First-principles data

HSE06 predicts that vanadium substituting for Ti in anatase titania (space group I4$_1$/amd) (net spin 1 μB at charge +2 and 0 μB at charge +1) (remark: the same atoms are lower as another defect; such energies were too low in their lab check) has a vertical emission energy for recombination of a conduction band electron with the defect in charge state +2 of 1.54 eV.

r²SCAN predicts that cleavage on the (311) plane of Rh (rhodium metal) (space group Fm$\bar{3}$m) (remark: this method missed its lab check; r2SCAN probably overstates the clean faces' magnetism; leaves out plastic flow and lattice trapping) has a mode I critical stress intensity factor from the Griffith criterion, minimized over crack-front directions of 1.53 MPa m^0.5 and a maximum Griffith mode-I fracture toughness over crack-front directions of 1.55 MPa m^0.5.

rev-vdW-DF2//r²SCAN+rVV10 gives the removal of one surface atom as SiCl3(g) on clean 4H-SiC(11$\bar{2}$0) after uptake of 14.9 HCl/nm² (1.07 nm² cell) (remark: not checked against measurements; a rebuilt layer, which a real surface needn't reach; an upper bound) a minimum removal energy over the sites sampled, any ligands coming from the surface of 3.18 eV.

r²SCAN+rVV10 predicts that the reaction AsH3(g) + Cl* → AsH2* + HCl(g) (exchange with a surface group; the molecule's H atom bonds to the surface group's Cl atom, and the rest of the molecule stays on the surface) at a surface Ga atom on otherwise clean GaAs(111)A-2x2 (a neighbouring As bears H, 1.66 nm² cell) (remark: not checked against measurements) has an E$_{ads}$ of the unreacted molecule (negative = bound) of -0.57 eV, a reaction energy from separated reactants to separated products of 0.98 eV, an energy of the adsorbed products relative to the separated reactants, before desorption of 0.52 eV and a desorption energy of the gaseous product of 0.46 eV.